Calculated properties

Task: estimate the r²SCAN+rVV10 on rev-vdW-DF2 geometries result for an ordered monolayer of the amine C6H7N (R-NH2 → RNH2*, R = phenyl) on adsorbate-free θ-phase TaN(0001) with Ta as the top layer (remark: this kind of calculation missed its lab check; at one density or more, a ring has leant over, and binds through its carbons).
Answer: packing density with the lowest energy per molecule (out of 3.36, 3.84 and 4.48) 3.36 molecules/nm²

Task: estimate the RPBE//r²SCAN+rVV10 result for the etch step (*N)3Si(NH2) + HCl(g) → (*N)2SiCl(NH2) + *NH (HCl breaking the Si-N back bond) on amorphous Si3N4 with 4.3 NH2 and 4.3 NH per nm² (at a site where one Si atom starts bonded to N at 1.73, N at 1.73, N at 1.79, N at 1.79 Å, 1.16 nm² cell) (remark: not checked against measurements; a proton is already shared or passed in the adsorbed state; one patch of a glass that a learned potential made; one site of one small amorphous model; the surface is metastable, as it has a lower form).
Answer: adsorption energy before reaction (negative if bound) -0.75 eV

Task: estimate the HSE06-D3(BJ)//r²SCAN+rVV10 result for the etch step F(g) → F (on the site's own C), with the surface's C-C parted (the first reaction of F• near the C-C back bond of (*C)2(*CF)CF) on C(100)-(2×1):F diamond, singly F-terminated dimer atoms (1.01 nm² cell) (remark: this method missed its lab check on barriers; another bond may react more easily; semilocal DFT tends to lower or remove radicals' barriers).
Answer: activation barrier (from the adsorbed state) 2.82 eV, transition-state energy (relative to the separated reactants) 2.80 eV and reverse barrier 1.30 eV

Task: estimate the PBE0-D3(BJ)//ωB97X-D3(BJ) result for gaseous Fe(CO)4(NMe3) (name: tetracarbonyl(trimethylamine)iron) (remark: not checked against measurements; the double hybrid and the other functionals disagree).
Answer: vertical ionization energy 7.32 eV, adiabatic ionization energy 6.56 eV and adiabatic electron affinity (the anion is in loosely held pieces) 1.36 eV

Task: estimate the r²SCAN result for Mn dopant at the coincidence-matched Ru(0001)–Ti(0001) heterointerface (one solute atom per 1.01 nm², matched at 16:13 surface cells, rotated by 13.9°, Ti strained by 2.2% and 2.2%) (remark: not checked against measurements; an idealized interface, with no sites tried inside the Ti; the conductor would break within itself first).
Answer: free-surface segregation energy from a substitutional site in bulk Ru (negative if bound) (solute on the Ru fracture surface) -0.72 eV

Task: estimate the r²SCAN on HSE06 geometries result for the V_Ga-H_i associate in GaP (charge 0, spin 1, about C3v symmetry, nucleus: P with 1 H at 1.41 Å and 3 Ga at 2.36 Å, 3.94 Å from the atom with the most spin) (remark: the isotropic part lacks core polarization).
Answer: isotropic ³¹P hyperfine coupling a -7.13 MHz and axial ³¹P hyperfine coupling b (A∥ = a + 2b) -0.96 MHz

Q: What does DD-RSH-CAM give for Re_Al in CuAu-ordered Ga0.5Al0.5As (an ordered alloy)?
A: The distance from the Re atom to its nearest neighbour, As (charge +2) is 2.40 Å, the displacement of the Re atom from the lattice site (charge +2) is 0.04 Å, the distance from the Re atom to its nearest neighbour, As (charge +1) is 2.39 Å, the displacement of the Re atom from the lattice site (charge +1) is 0.03 Å, the distance from the Re atom to its nearest neighbour, As (charge 0) is 2.39 Å and the displacement of the Re atom from the lattice site (charge 0) is 0.02 Å.

Q: What does r²SCAN give for the 11 O atoms (those within 4 Å of the defect) at an O vacancy holding one H (charge +1; as H on metal; the missing O was bonded to 1 In, 1 Ga and 2 Zn; nearest metals Ga at 1.8 Å, Zn at 2.0 Å, In at 2.5 Å, Zn at 2.6 Å and Ga at 3.2 Å) in a-In–Ga–Zn–O with cation ratio In:Ga:Zn = 1:1:4 (remark: not checked against measurements; a learned potential made the glass; without the cell's charged background, about 0.2 eV higher per unit of positive charge)?
A: The mean initial-state O 1s binding-energy shift (relative to the same atoms without the defect) is 0.16 eV.

Task: estimate the LAK with a full core hole on r²SCAN geometries result for an O atom (neighbours Ga at 1.89 Å (which has 3 O), Ga at 1.98 Å (5 O), Ga at 2.06 Å (5 O); 3.02 Å from the defect) at an O vacancy (charge 0; the missing O was bonded to 3 Ga and 1 Zn; nearest metals Ga at 1.4 Å, Ga at 1.8 Å, Zn at 2.6 Å, Ga at 2.8 Å and Ga at 3.5 Å) in a-GaZnO (Ga:Zn = 5:1) (1 eV broadening, energy scale calibrated to ZnO's measured peak) (remark: not checked against measurements; a learned potential made the glass; includes a lasting rearrangement of the glass).
Answer: peak cross-section of the O K-edge absorption (1st of 3 peaks) 0.88 Mb, peak cross-section of the O K-edge absorption (2nd of 3 peaks) 1.00 Mb and peak cross-section of the O K-edge absorption (3rd of 3 peaks) 0.36 Mb

Q: What does r²SCAN give for the B_Ga-H_i associate in GaAs (charge +1, Cs symmetry, atom: the defect's H, with 1 As and 1 Ga as neighbours) (remark: the structure may be metastable in r2SCAN)?
A: The single-atom (Einstein) wavenumber (stiffest axis, with all other atoms held) is 2004 cm-1, the single-atom (Einstein) wavenumber (middle axis, with all other atoms held) is 566 cm-1 and the single-atom (Einstein) wavenumber (softest axis, with all other atoms held) is 400 cm-1.

Q: What does r²SCAN on HSE06 geometries give for the O_P-H_i associate in InP (charge +1, spin 1/2, about C3v symmetry, nucleus: H with 1 O at 0.99 Å, part of the defect and with the most spin) (remark: this charge is never the stable one)?
A: The isotropic ¹H hyperfine coupling a is -15.6 MHz, the axial ¹H hyperfine coupling b (A∥ = a + 2b) is 19.7 MHz and the net spin on the atom (in its Voronoi cell) is 0.241 electrons.

Task: estimate the HSE06 result for Cl_i in CaF2 (Fm-3m) (remark: a lower state may be missing; the guest may have taken a host atom's site; a further charge may be stable; the carriers may be the host's own; a charge may not be stable; this method missed its lab check).
Answer: highest stable charge 3 e

Task: estimate the rev-vdW-DF2 result for adsorbed WO2 on tetragonal WSi2(112) (Si termination, 12.9 O/nm² preadsorbed) (1.24 nm² cell) (remark: this method missed its lab check on clean surfaces; the surface itself rearranges; the layer rearranges into a higher form than its reference, and a lower one may exist; may include a further rebuilding of the surface).
Answer: adsorption energy (negative if bound) -4.29 eV

Q: What does r²SCAN give for a Zn atom (bonded to 4 O; 3.52 Å from the defect) at an O vacancy holding two H (charge +2; as one H on metal and a hydroxyl; the missing O was bonded to 4 In; nearest metals In at 1.9 Å, In at 2.4 Å, In at 2.5 Å, In at 2.9 Å and Zn at 3.5 Å) in amorphous In-Zn oxide (In:Zn = 2:1) (remark: such values missed their lab check; a learned potential made the glass)?
A: The quadrupole coupling C_Q of ⁶⁷Zn is 10.4 MHz and the field-gradient asymmetry η is 0.66.

Q: What does transition-state theory on rev-vdW-DF2//r²SCAN+rVV10 give for the ligand transfer F* + SnCl4 → Cl* + SnFCl3, which hands Cl to a top Si atom (originally bonded to 3 O and 1 F) on a-SiO2 with an areal fluorine density of 4.1×10¹⁴ cm⁻² (1.45 nm² cell) (remark: r2SCAN+rVV10 missed its lab check on barriers; one patch of a glass that a learned potential made; the surface is metastable, as it has a lower form)?
A: The log10 of the rate of crossing the barrier in s⁻¹ (from the gas at 1 Torr, per free site, 150 °C) is -13.3, the log10 of the rate of crossing the barrier in s⁻¹ (from the gas at 1 Torr, per free site, 250 °C) is -10.7, the log10 of the rate of crossing the barrier in s⁻¹ (from the gas at 1 Torr, per free site, 350 °C) is -8.9, the log10 of the rate constant of crossing the barrier in s⁻¹ (from the adsorbed state, 150 °C) is -6.9, the log10 of the rate constant of crossing the barrier in s⁻¹ (from the adsorbed state, 250 °C) is -3.4 and the log10 of the rate constant of crossing the barrier in s⁻¹ (from the adsorbed state, 350 °C) is -1.0.

Task: estimate the HISS + one-dimensional multiphonon theory with HSE06 coupling result for the W_Hf-H_i associate in ordered Hf0.5Zr0.5O2 (Pc) (net spin 1 μB at charge +2 and 2 μB at charge +1, in a metastable form at charge +2) (remark: the pair isn't bound at some charges; other routes probably dominate; such values missed their lab check badly, and real capture can be far faster).
Answer: direct multiphonon capture cross-section at 300 K (electron capture at charge +2) 9.2e-24 cm²

Task: estimate the r²SCAN result for α-Ga2O3 (R-3c) containing 1.3×10²¹ cm⁻³ substitutional F on O sites (2.08% site fraction) (periodic array of neutral dopants, at the undoped r2SCAN lattice) (remark: not checked against measurements).
Answer: mean linear lattice strain if the cell were freed 0.353 %, lattice strain along c if the cell were freed 0.322 %, lattice strain perpendicular to c if the cell were freed 0.368 %, linear lattice strain per dopant density 2.72 Å³ and theoretical change in the band gap from the dopants' lattice strain alone -0.119 eV

Q: What does r²SCAN give for substitutional V on the Si site at a perfect screw dislocation in Si (Fd-3m) (Burgers vector 1/2⟨110⟩, line along ⟨110⟩, core structure: glide set, reconstructed with a double period, one defect per 15.4 Å of line) (remark: this method missed its lab check)?
A: The binding energy to the dislocation (positive if they attract, Fermi level 0.21 eV above the valence band) is 1.02 eV and the binding energy to the dislocation (positive if they attract, Fermi level 0.57 eV above the valence band) is 0.94 eV.

Q: What does DD-PBE0 on HSE06 geometries give for Pd_Ga in beta-Ga2O3 (C2/m) (charge 0, spin 1/2, on the Ga site with 6 O at a mean 2.00 Å, about C1 symmetry)?
A: The net spin on all the Ga atoms is 0.01 electrons, the net spin on all the O atoms is 0.36 electrons and the net spin on all the Pd atoms is 0.64 electrons.

Q: What does rev-vdW-DF2 give for Cl loss from SiHCl3* to give SiHCl2* and Cl* on the Si-terminated (112) facet of tetragonal-phase MoSi2 already carrying 6.5 Br adatoms per nm² (1.24 nm² cell) (remark: this method missed its lab check on clean surfaces' barriers; the layer has a lower arrangement that the search missed; the barrier may be too high, as the path starts above the reactants' lowest state; the surface itself rearranges; counts from the reactant's rearranged layer; the top may be too high, as its layer is in a higher form than the reactant's)?
A: The energy of the transition state relative to the gas-phase reactant is 1.86 eV.

Task: estimate the r²SCAN ΔSCF on HSE06 geometries result for an added O atom (bonded to 1 Al at 1.80 Å and 2 Ga at 1.90 to 1.92 Å; 1.1 Å into the Al0.25Ga0.75N from the interface at the N face (000-1) of Al0.25Ga0.75N) at an N dangling bond (backed by two Ga and one Al) with O in place of the N (charge 0; 1.1 Å into the Al0.25Ga0.75N from the interface at the N face (000-1) of Al0.25Ga0.75N) in a stack of SiO2/Al0.25Ga0.75N system (polar Al0.25Ga0.75N orientations) (remark: atoms' shifts narrowly missed their lab check; one small model of the interface; includes this model's interface dipole).
Answer: core-level O 1s binding-energy shift (relative to the mean line inside the amorphous SiO2 without the defect) -0.23 eV

Q: What does r²SCAN+rVV10 give for one F atom on free-standing monolayer h-BN with a 21.8° tilt boundary of pentagons and heptagons, with N-N bonds (the relaxed defect's two sides differ, and one is called the upper, where it lands from above)?
A: The height above the sheet's mid-plane is 1.82 Å, the Bader charge of F is -0.85 e, the magnetic moment in the PAW sphere of F is 0.03 μB, the shortest distance from the guest F to the sheet's B is 1.43 Å, the largest displacement of an atom of the sheet is 0.62 Å and the net spin moment is 1 μB.

Q: What does r²SCAN+rVV10 give for the reaction O-H* + B(OiPr)3 → O-B(OiPr)2* + iPrOH (first ligand exchange) on hydroxylated α-phase Al2O3(0001) at 15.3 bridging OH per nm² (1.37 nm² cell) (remark: not checked against measurements)?
A: The adsorption energy before reaction (negative if bound) is -0.98 eV, the reaction energy (from the separated reactants to the separated products) is -0.15 eV, the reaction energy (from the separated reactants to the separated products, at the best site found) is -0.29 eV, the reaction energy (from the separated reactants to the adsorbed products, before desorption) is -0.87 eV and the desorption energy of the gaseous product is 0.73 eV.

Task: estimate the HISS result for phosphorus vacancy near the heterointerface of pseudomorphic In0.5Ga0.5P grown on GaAs(001) (0.7 Å into the In0.5Ga0.5P from interface 1, at a site bonded to 3 Ga + 1 In, Fermi level at the VBM of GaAs, against black P) (remark: one site in one model; not checked against measurements).
Answer: formation energy (charge +3) 2.89 eV, formation energy (charge +2) 2.94 eV, formation energy (charge +1) 2.70 eV and formation energy (charge 0) 3.60 eV

Task: estimate the r²SCAN-D4/SMD//B3LYP-D4 result for aqueous-phase Si–Si bond scission by water (aided by NH3) in the Si(SiH3)2F-SiH3 cluster model of Si (3 further explicit waters, etchant at 1 mol/L, associative path) (remark: this method missed its lab check; the change with temperature is unreliable).
Answer: log10 of the Eyring rate per bond in s⁻¹ (80 °C, 1 mol/L of etchant) 4.1

Q: What does DD-PBE0 on HSE06 geometries give for the Zr_Al-Zr_Al associate in AlN (charge +1, spin 1/2, about Cs symmetry, nucleus: Al with 4 N at 1.86 to 1.90 Å, 3.15 Å from the atom with the most spin, mean of 2 alike) (remark: the isotropic part lacks core polarization)?
A: The isotropic ²⁷Al hyperfine coupling a is 13.4 MHz and the axial ²⁷Al hyperfine coupling b (A∥ = a + 2b) is 0.77 MHz.

Task: estimate the r²SCAN+rVV10//rev-vdW-DF2 result for the reaction SiBrI* → SiBr* + I* on Sc/Si-terminated ScSi(010) (axes c < a < b) (remark: not checked against measurements; an adsorbate has partly split).
Answer: reaction energy (each species adsorbed separately) -1.74 eV

Task: estimate the ωB97M-V without VV10//ωB97X-D3(BJ) result for gaseous NbF5(py) (name: pentafluoro(pyridine)niobium) (remark: not checked against measurements).
Answer: mean static electronic polarizability 15.5 Å³

Q: What does r²SCAN give for the •Si≡Si_2O defect in the near-interface region of HfO2/SiO2 on (001)-oriented Si (structural model 2) (0.5 Å into the Si from interface 1, the upper (001) face of Si against SiO2, total charge 0, reaction: Si• + HF → Si-F + H) (remark: one path at one site in one model; the released atom ends up bonded, not free; the reactants have a lower arrangement; not checked against measurements)?
A: The forward barrier is 0.91 eV and the reaction energy (final less initial state) is -2.12 eV.

Task: estimate the harmonic transition-state theory on RPBE//rev-vdW-DF2 result for cyclo[C(CHCHO)CHCHCHCH]* → cyclo[C(CHCH)CHCHCHCH]* + O* on Rh(100).
Answer: log10 of the forward rate constant in s⁻¹ (200 °C) -1.5, log10 of the forward rate constant in s⁻¹ (300 °C) 1.0, log10 of the forward rate constant in s⁻¹ (400 °C) 2.7, log10 of the backward rate constant in s⁻¹ (300 °C, per site at unit coverages) 1.2 and log10 of the reaction probability per collision from the gas (300 °C) 0.0

Q: What does r²SCAN give for interstitial Fe near the interface of SiO2 on Si(001) (model 2) (1.5 Å into the Si from interface 1, bonded to 4 O at charge +2, bonded to 6 Si at charge -2, Fermi level at the VBM of Si, against bcc Fe) (remark: one site in one model; includes a wider rearrangement of the stack; not checked against measurements)?
A: The formation energy (charge -1) is 3.31 eV.

Task: estimate the r²SCAN+rVV10 result for a free-standing (0001) film of 6 cation layers cut from hexagonal (P-3m1) La2O3 (indexed on a 3.9 × 3.9 × 6.1 Å cell, 2×2 cell, bare, doped with 1 Si for La and 1 N for O per 53 Å² cell, dopants in the outermost cation layer) (remark: not checked against measurements; includes a lasting rearrangement of the host).
Answer: mean effective coordination number of Si 4.0, mean bond length of Si 1.698 Å, mean Bader charge of Si 3.12 e, mean number of cations bound to N 4, mean bond length of N 2.370 Å and mean Bader charge of N -2.03 e